First-principles data

With PBE0-D3(BJ)//ωB97X-D3(BJ), we obtain for the gas-phase dissociative ionization e⁻ + BMe2(dmp) → BMe2⁺ + dmp + 2 e⁻ (dmp: 3-dimethylaminopropyl) (remark: not checked against measurements) a thermochemical threshold at 0 K of 10.81 eV.